| formula | symmetry | theory | heat of formation [eV atom⁻¹] |
|---|---|---|---|
| MgSb2Te2Se2 | R-3m, #166 | r2SCAN+rVV10 | -0.52 |